Computed values

HNMe2 adsorbed on hydroxylated α-Al2O3(0001), with 15.3 bridging OH per nm² (adsorbed as the whole molecule, 0.73 per square nanometre) was studied in r²SCAN+rVV10, where its deformation energy of the surface equals 0.05 eV, its E(adsorbate in adsorbed geometry) − E(relaxed free adsorbate) equals 0.01 eV, its adsorbate-surface interaction energy relative to the deformed fragments equals -0.69 eV and its E_c^nl contribution to E_ads equals -0.21 eV.
HfF4 adsorbed on 4H-SiC(0001), with one OH on each top Si atom (coverage 1.02 per nm², intact) was studied in r²SCAN+rVV10 (remark: an idealized termination), where its deformation energy of the surface equals 0.75 eV, its E(adsorbate in adsorbed geometry) − E(relaxed free adsorbate) equals 1.48 eV, its adsorbate-surface interaction energy relative to the deformed fragments equals -4.10 eV, its E_c^nl contribution to E_ads equals -0.37 eV, its change in zero-point energy upon adsorption equals 0.04 eV and its top harmonic vibrational wavenumber of the adsorbate equals 702 cm^-1.